First-principles data

crystal  space group  system  method  remark  result
CuGePS  R3m, no. 160  -  r²SCAN  -  ΔE_f -0.3 eV per atom
MnGaAl(001)  P4_2/mmc, no. 131  top layer half a layer of Mn, then GaAl  r²SCAN  -  perpendicular relaxation of the outermost manganese atoms away from the slab's central plane 0.01 Å
Al2O3  Pbcn  (100) surface, ending in O over Al, from the bulk band edges  HSE  -  valence band maximum below the vacuum level 7.8 eV
ordered CdTe0.75Se0.25  Pmm2, no. 25  F-for-Se substitution  HSE  further charges may be stable  transition level ε(−1/+1) measured from the VBM 1.29 eV; transition level ε(−1/+1) measured down from the CBM 0.10 eV
BaVN2  Cmce  (041) surface, ending in Ba over half a plane of N and 2 N  r²SCAN  -  surface formation energy 0.9 J/m^2
ZnAlON  Pmc2_1, no. 26  Ni-for-Zn substitution  r2SCAN with HSE06 band edges  further charges may be stable  transition level ε(0/+1) measured from the VBM 0.99 eV; transition level ε(0/+1) measured down from the CBM 2.45 eV; transition level ε(−1/0) measured from the VBM 3.06 eV; transition level ε(−1/0) measured down from the CBM 0.38 eV
Tm6Cu16Al7  Fm-3m, no. 225  Ru at infinite dilution  r²SCAN  it replaces Cu  solution enthalpy at the solid solubility limit 0.32 eV; ΔV 1.9 Å³ per solute atom
PbTi2O6  C2/m, no. 12  O self-interstitial  r2SCAN with HSE06 band edges  -  transition level ε(0/+1) measured from the VBM 1.84 eV; transition level ε(0/+1) measured down from the CBM 0.39 eV
cubic Laves phase LaAl2  Fd-3m  (100) surface, ending in La over 2 Al  r²SCAN  -  work function 2.6 eV
K2LiAlP2  Ibam, no. 72  vacant Al site  r2SCAN with HSE06 band edges  further charges may be stable  transition level ε(−3/−2) measured from the VBM 1.70 eV; transition level ε(−3/−2) measured down from the CBM 0.94 eV
Ga2GeTe  I-42d  Ge vacancy  r2SCAN+rVV10 with HSE06 band edges  -  transition level ε(−1/0) measured from the VBM 0.37 eV; transition level ε(−1/0) measured down from the CBM 0.77 eV; transition level ε(−2/−1) measured from the VBM 0.59 eV; transition level ε(−2/−1) measured down from the CBM 0.55 eV
BaPdS2  Cmcm, no. 63  neutral vacant Pd site, Pd-rich  r2SCAN+rVV10  -  formation energy E_f 1.5 eV
PrCuGe2(001)  Cmcm, no. 63  top layer PrCuGe2, then PrCuGe2  r²SCAN  -  work function 3.8 eV
La3Mo4O16F  P-1, no. 2  H interstitial defect  r2SCAN with HSE06 band edges  -  transition level ε(0/+1) measured from the VBM 3.83 eV; transition level ε(0/+1) measured down from the CBM 1.26 eV; transition level ε(−1/0) measured from the VBM 4.37 eV; transition level ε(−1/0) measured down from the CBM 0.72 eV
MnCoSi0.75Ge0.25  Pnma  random alloy  r²SCAN  -  atomic volume 12 Å3/atom
rutile germanium dioxide  P4_2/mnm, no. 136  diffusion of interstitial Al, q = +3  HSE  -  energy barrier for migration along [0 0 1] 0.53 eV
ZnGa2TeS3  P1  (001) surface, ending in half a plane of Ga over Te, from the bulk band edges  r²SCAN  -  valence band maximum below the vacuum level 5.4 eV
ordered Ta0.375Nb0.625(001)  P4/mmm, no. 123  top layer Nb, then Ta, Nb and Ta  r²SCAN  -  work function 3.6 eV
SnO  Pmn21  F on O's site, in the growth that favours it most  r2SCAN+rVV10 with HSE06 band edges  -  formation energy (charge +1, Fermi level at VBM) -0.63 eV; formation energy (charge -1, Fermi level at VBM) 2.88 eV
Cs2NaC6N9(21-30)  P6_3/m, no. 176  top layer 0.5 N (out of 2 N), then C, N (out of CN2), 0.5 N (out of NaN), C, N (out of CN2), Cs, half a layer of N and C and, on the other side, top layer half a layer of N, then C, CN (out of CN2), N, NaN0.5 (out of NaN), N, C, CN (out of CN2), Cs, 1.5 N (out of 2 N) and C  r²SCAN  -  mean E_surf 0.18 J/m^2; energy of occupied surface states above the valence band maximum 0.78 eV; average isotropic surface stress (positive = tensile) -0.1 N/m
ordered Cd0.6Zn0.4Te0.2Se0.8(100)  Imm2, no. 44  top layer Cd3Zn2TeSe4, then Cd3Zn2TeSe4, from the bulk band edges  HSE  -  valence band maximum below the vacuum level 5.7 eV
RhBO3(0001)  R-3c, no. 167  top layer half a layer of Rh, then BO3, from the bulk band edges  HSE  -  valence band maximum below the vacuum level 6.4 eV
B2 ScCu  -  diffusion of interstitial Cu, path: the easiest  r2SCAN on a learned potential's paths  -  E_m 0.40 eV
BiScO3  R3c  N on O's site  HSE  further charges may be stable  transition level ε(−1/+3) measured from the VBM 1.40 eV; transition level ε(−1/+3) measured down from the CBM 2.89 eV
stannite-type Cu2ZnSiTe4(110)  -  top layer half a layer of Cu2Te2, then ZnSiTe2, from the bulk band edges  r2SCAN+rVV10  -  valence band maximum below the vacuum level 4.9 eV
chalcopyrite Ga0.5Al0.5As(101)  -  top layer half a layer of As, then Ga, As and Al  r²SCAN  -  bulk CBM minus lowest unoccupied surface-state energy 0.67 eV; mean of the two principal surface stresses (tension positive) 1.9 N/m
K2UBr6  P-31m, no. 162  -  r2SCAN+rVV10  -  closest interlayer contact distance 3.92 Å
Li2O  Pnma  Li vacancy, site 4c at 0.01 0.25 0.16  r2SCAN with HSE06 band edges  further charges may be stable  photoluminescence linewidth at 300 K for recombination of a conduction-band electron with the defect in charge state 0 0.81 eV
Te2SO7  Pmn2_1, no. 31  O self-interstitial  HSE  The perfect crystal gains by a distortion that a defect or a carrier set off in another calculation, so it is probably unstable at 0 K, and these numbers are for the undistorted form  transition level ε(+1/+2) measured from the VBM 0.70 eV; transition level ε(+1/+2) measured down from the CBM 3.75 eV; transition level ε(0/+1) measured from the VBM 1.10 eV; transition level ε(0/+1) measured down from the CBM 3.35 eV; transition level ε(−2/0) measured from the VBM 1.70 eV; transition level ε(−2/0) measured down from the CBM 2.75 eV
GdxY1−xVO4 (x = 0.25)  I4_1/amd, no. 141  random-alloy phase  r²SCAN  -  atomic volume 13 Å3/atom
zincblende Ge0.5Si0.5  -  Cu-for-Si substitution  r2SCAN with HSE06 band edges  further charges may be stable  N_unpaired (q = 0) 1; N_unpaired (q = -1) 0.00; N_unpaired (q = -2) 1
TiSb2 (titanium diantimonide)  I4/mcm, no. 140  (100) surface, top layer Sb, then Ti  r²SCAN  -  surface formation energy 1.0 J/m^2